Within ωB97X-D3(BJ), gaseous SBr2 (name: sulfur dibromide) is found to have a Hirshfeld charge on the S atom of 0.03 e and a Hirshfeld charge on each Br atom of -0.02 e.

A Si dangling bond (backed by three Si, a model of the Pb1 centre) with B in place of the Si near the interface of Si(001)/Si4O5N2 system (1.1 Å from interface 2 on the Si side) was studied in DFT-r2SCAN (remark: one site in one model; not checked against measurements), where its passivation reaction energy (negative if exothermic) exchanging atoms with α-rhombohedral B and Si (Fermi level at mid-gap of Si) equals 0.12 eV.